First-principles data

Within r²SCAN, the (10-12) facet of WNiP2 (P6_3/mmc) (no spin) is found to have a surface energy of 1.76 J/m^2.

The (013) facet of Cs2AgNbS4 (Fddd) was studied in r²SCAN+rVV10, where its surface energy equals 0.27 J/m^2.

Within r²SCAN+rVV10, the (011) facet of Hg8Zn3TiTe12 (P1) is found to have a surface energy of 0.30 J/m^2.

Within r²SCAN+rVV10, the (102) facet of Al2SbAs (I-42d) is found to have a surface energy of 0.85 J/m^2.